According to r²SCAN, an unsupported (110) film with a thickness of 1.06 nm, made of cubic IrAl in Pm-3m, #221 (5 monolayers) has an electronic density of states at the Fermi energy, N(EF) of 0.365 states/(eV atom).

According to r²SCAN on r²SCAN+rVV10 geometries, a free-standing (111) film of 5 cation layers cut from polar orthorhombic (Pca21) HfO2 (polar axis c, with 3 HCl taken up on each face per 45 Å² cell) (remark: not checked against measurements) has an energy of the parent bulk crystal relative to the bulk monoclinic (P21/c) phase of 61.7 meV per cation.

According to LDA, multilayer MoS2 (N = 4 layers) in AbA/BcB/CaC/AbA registry (stacking listed bottom to top, anions in uppercase) (remark: not checked against measurements) has an in-plane lattice parameter a constrained to the monolayer value of 3.120 Å, an electrostatic potential step Δφ across the slab (vacuum above minus below) of -250.9 mV and an out-of-plane dipole moment per unit area P_2D (positive upward) of -2.222 pC/m.

According to transition-state theory with Eckart tunneling on CCSD(T)//ωB97X-D3(BJ), WO2Cl2 + HI → WO(OH)Cl2I (addition, gas phase) (remark: not checked against measurements; part of the path wasn't followed, so the barrier may be higher; may be far slower at low pressure; its basis overbinds saddles with such heavy atoms, so the barrier is probably too low) has a log10 of the high-pressure-limit rate constant (cm³ molecule⁻¹ s⁻¹) at 100 °C of -20.0, a log10 of the high-pressure-limit rate constant (cm³ molecule⁻¹ s⁻¹) at 200 °C of -18.7, a log10 of the high-pressure-limit rate constant (cm³ molecule⁻¹ s⁻¹) at 300 °C of -17.8 and a log10 of the high-pressure-limit rate constant (cm³ molecule⁻¹ s⁻¹) at 400 °C of -17.2.

At the r²SCAN+rVV10 level, planar-constrained hexagonal h-AlN with 8.33% of the cations replaced by Mg and 8.33% by Zr (zero stress, one Al40Mg4Zr4N48 special quasirandom structure (SQS)) shows a CN_eff(N) of 4.5 and a mean interatomic distance from N to its bonded neighbors of 1.971 Å.

According to r²SCAN, cubic Ni2ZrAl in Fm-3m, #225 (remark: not checked against measurements; the lattice has imaginary phonons at 295 K in one or more functionals) has an areal ballistic conductance for transport normal to the (001) plane of 0.701 ×10¹⁵ S/m², an areal ballistic conductance for transport normal to the (110) plane of 0.783 ×10¹⁵ S/m², an areal ballistic conductance for transport normal to the (111) plane of 0.848 ×10¹⁵ S/m² and an orientation-averaged ballistic conductance per unit area of 0.789 ×10¹⁵ S/m².

According to harmonic transition-state theory on optB88-vdW//rev-vdW-DF2, Zn(C2H5)* + IrF6* → Zn(C2H5)F* + IrF5* on Ir(111) (remark: the same calculation in rev-vdW-DF2 missed its lab check on barriers; a lower minimum lies just before the saddle) has a log10 of the forward rate constant in site⁻¹ s⁻¹ at 200 °C and unit coverages of 6.5, a log10 of the forward rate constant in site⁻¹ s⁻¹ at 300 °C and unit coverages of 7.6 and a log10 of the forward rate constant in site⁻¹ s⁻¹ at 400 °C and unit coverages of 8.4.

According to rev-vdW-DF2 on r²SCAN+rVV10 geometries, the reaction Si-O + HBr → Si-Br + H-O of one molecule with one Si-O bond in organosilica glass (SiCOH) with Si:CH3 = 3:2 (model composition Si27C18O45H54) (local geometry of one 1.64 Å bond selected for low product-state energy: target Si linked to 3 O and 1 C, outgoing O to 2 Si with a bridging angle of 134°) (remark: the same calculation in r2SCAN+rVV10 missed its lab check on reaction energies; the glass is a bond-switching model) has a net reaction energy E_rxn (reference: molecule in vacuum and empty glass matrix, negative values favorable) of -0.18 eV.